DFT results

formula	space group	case	theory	result
trigonal InBNP	P3m1, trigonal	-	TPSS	N(E) within ~0.2 eV of E_F 0.366 states/eV per atom
orthorhombic Cu3Co	Cmmm, orthorhombic	-	LAK	N(E) within ~0.2 eV of E_F 0.364 states/eV per atom; ⟨v_F⟩ 5.833 10⁵ m/s; spin polarization near the Fermi level -28.56 %; maximum site-projected spin moment 2.013 μ_B
tetragonal Al2RuCo	P4/mmm, tetragonal	-	GGA-PBEsol	N(E) within ~0.2 eV of E_F 0.567 states/eV per atom; ⟨v_F⟩ 3.856 10⁵ m/s
Mn3Co2O5	R-3m	-1.5% biaxial strain in the (11-20) plane	GGA-PBE	N(E) within ~0.2 eV of E_F 0.848 states/eV per atom; spin polarization near the Fermi level -17.66 %; maximum site-projected spin moment 4.179 μ_B; strain energy 0.140 meV atom⁻¹; avg. in-plane stress (+ = tension) -0.950 GPa
hexagonal Al2Ta	P6/mmm, hexagonal	-	GGA-PBE	N(E) within ~0.2 eV of E_F 0.661 states/eV per atom; ⟨v_F⟩ 3.944 10⁵ m/s; isotropically averaged Drude plasma energy 4.782 eV; free-carrier plasma energy in the ab plane 4.645 eV; bare c-axis plasma frequency ω_p,c 5.043 eV; orientation-averaged ρλ product 10.72 10⁻¹⁶ Ω m²
tetragonal WSi2	-	-1% strain applied along the [001] axis	r2SCAN meta-GGA	N(E) within ~0.2 eV of E_F 0.068 states/eV per atom
cubic Au	Im-3m, cubic	-	RPBE	N(E) within ~0.2 eV of E_F 0.292 states/eV per atom; ⟨v_F⟩ 13.78 10⁵ m/s
tetragonal NiCoCaAs2	I-4m2, tetragonal	-	GGA-PBEsol	N(E) within ~0.2 eV of E_F 0.779 states/eV per atom; spin polarization near the Fermi level -31.95 %; maximum site-projected spin moment 0.621 μ_B